Computed values

r2SCAN+rVV10 with HSE06 band edges predicts that Mo-site Re (Re_Mo) in molybdenite (MoS2) (space group P6_3/mmc, hexagonal) (μi = μi(pure element) for every species) (remark: not checked against measurements) has a formation energy ΔEf with the Fermi level at the center of the bandgap of 1.64 eV and a defect charge state q (EF at midgap) of 1 e.